Calculated properties

orthorhombic WNbSi (space group Pnma), lattice fixed to that of HfWSi by r2SCAN (remark: without LO-TO splitting) → highest phonon wavenumber at q = 0 (without LO–TO splitting) 415 1/cm